DFT results

Calculations on SnPtS₂Se₂ (Pm) with PBE+D3(BJ) yield a theoretical HOMO-LUMO gap of 0.000 eV.

With PBE, we obtain for Ga substituting for Si in WTiSi2 (P-6m2) (12.5% Ga) an electronic density of states near the Fermi level (within about 0.4 eV) of 0.563 states/eV per atom.

Calculations on ordered InP₀.₂₅As₀.₇₅ (Pmm2) with PBE yield an atomic volume of 29.1 Å³ per atom.

Calculations on the (001) Ta₃GeSi₅ surface (C2) (6.6 Å slab) with r2SCAN yield an electronic density of states near the Fermi level (within about 0.2 eV) of 0.706 states/eV per atom.